Simulation summary

Compound & Case & Theory & Remark & Distance from Cl to the nearest surface Ru atom [Å] & max. Cl-Ru bond length (adsorbate-substrate) [Å] & Δz above the uppermost heavy atom of the adsorbate-free surface [Å] \\
\hline
bare Ru(0001) & Cl atom (bonded to 3 Ru of the surface) of the adsorbed product of the step MoOCl4 → MoOCl3* + Cl*, coverage 0.99 per nm² & r2SCAN+rVV10 & the product may have lower forms & 2.46 & 2.49 & 1.9 \\